First-principles data

Compound; Symmetry; Method; Result
Na3SbO(PO4)2; P2_12_12_1; r²SCAN shifted to the HSE06 gap; "na(589 nm) 1.59; refractive index along the b axis at 589 nm 1.60; refractive index nc at 589 nm 1.61"
CsMnNpS3; P2_1/m; r²SCAN+rVV10 shifted to the HSE06 gap; "refractive index along the b axis at 589 nm 2.50; n(589 nm) at 33° from the a axis 2.18; n at 589 nm along the indicatrix axis 52° from the crystallographic c axis 3.31"
Na2Sr3NpO6; C2/m; r²SCAN shifted to the HSE06 gap; "refractive index along the b axis at 589 nm 1.82; n(589 nm) at 3° from the a axis 1.83; 589 nm index of refraction with vibration direction nearly normal to (001) 1.87"
ZnFeNpO6; P-31c; r²SCAN+U shifted to the HSE06 gap; "no(589 nm) 2.71; refractive index nc at 589 nm 2.56"
Rb3Na(CO3)2; P-3m1; r²SCAN shifted to the HSE06 gap; "no(589 nm) 1.59; refractive index nc at 589 nm 1.48"
Li3Mn4O8; C2/m; r²SCAN+U shifted to the HSE06 gap; "n(589 nm) at 6° from the a axis 1.98; n at 589 nm along the indicatrix axis 28° from the crystallographic c axis 2.22; n (λ = 589 nm, E at 11° to b) 2.43"
NaNi2S3; P-3m1; r²SCAN shifted to the HSE06 gap; "no(589 nm) 4.03; refractive index nc at 589 nm 3.37"
Li3MnNbO6; C2; r²SCAN+U shifted to the HSE06 gap; "refractive index along c* at a wavelength of 589 nm 2.12; refractive index along the b axis at 589 nm 2.22; na(589 nm) 2.25"
YVO3; C2/c; r²SCAN+U shifted to the HSE06 gap; "n(589 nm) at 29° from the a axis 2.16; n (λ = 589 nm, E at 27° to b) 2.23; n at 589 nm along the indicatrix axis 56° from the crystallographic c axis 2.26"
BaSn2S3; Pm; r²SCAN+rVV10 shifted to the HSE06 gap; "n at 589 nm along the indicatrix axis 14° from the crystallographic c axis 3.25; n(589 nm) at 14° from the a axis 3.50; refractive index along the b axis at 589 nm 4.21"
Hg2SnSiP4; I-4; r²SCAN shifted to the HSE06 gap; "no(589 nm) 4.36; refractive index nc at 589 nm 4.39"
Sr3Co2O5Cl2; Imm2; r²SCAN+U shifted to the HSE06 gap; "na(589 nm) 2.26; refractive index along the b axis at 589 nm 2.10; refractive index nc at 589 nm 2.40"
Mg3ZnCl8; R-3m; r²SCAN+rVV10 shifted to the HSE06 gap; "no(589 nm) 1.77; refractive index nc at 589 nm 1.74"
Rb2VS3; C2/m; r²SCAN+rVV10 shifted to the HSE06 gap; "refractive index along the b axis at 589 nm 2.04; n(589 nm) at 13° from the a axis 2.27; n at 589 nm along the indicatrix axis 49° from the crystallographic c axis 2.50"
K2PaNbO6; P4mm; r²SCAN shifted to the HSE06 gap; "no(589 nm) 2.09; refractive index nc at 589 nm 2.05"
CsTmMnCl6; P312; r²SCAN+U+rVV10 shifted to the HSE06 gap; "no(589 nm) 1.67; refractive index nc at 589 nm 1.66"